First-principles data

Crystal & Symmetry & Case & Theory & Remark & Energy of formation [eV/atom] \\
\hline
trigonal InAl$_{5}$N$_{6}$ & P3m1, #156 & - & PET-OMat-S (machine-learned potential) & - & -1.15 \\
B3V3N8 & Pm & - & PET-OMat-S+D3(BJ) (machine-learned potential) & - & -0.58 \\
PbSnTe2 & P4/mmm & - & r2SCAN+SOC & - & -0.34 \\
orthorhombic Ca$_{2}$InVO$_{5}$ & Ima2, #46 & - & PBE+U & - & -2.72 \\
tetragonal Fe$_{2}$NiF$_{6}$ & P4$_{2}$/mnm, #136 & - & PBE+U & - & -2.52 \\
trigonal SnSiC$_{2}$ & P3m1, #156 & P3m1 order with 12% unlike pairs & RPBE & doubtful: it includes the strain energy of another functional's geometry & 0.44 \\
Cs2Pb2Cl3Br3 & P-4m2 & - & PBEsol & doubtful: it includes the strain energy of another functional's geometry & -1.46 \\
Mn3Fe3Ni4 & P4/mmm & - & PET-OMat-S (machine-learned potential) & - & -0.02 \\
Mn3GaN & Pm-3m & - & r²SCAN & doubtful: it includes the strain energy of another functional's geometry & -0.26 \\
monoclinic Ti$_{2}$ZrN$_{3}$ & P2/m, #10 & - & r²SCAN & - & -1.92 \\
GeBiInTe$_{4}$ & - & 2D slab & MACE-MPA-0 (machine-learned potential) & - & -0.22 \\
tetragonal Mg$_{2}$Co$_{3}$Pt$_{3}$C$_{2}$ & P$\bar{4}$m2, #115 & - & MACE-MPA-0 (machine-learned potential) & - & -0.12 \\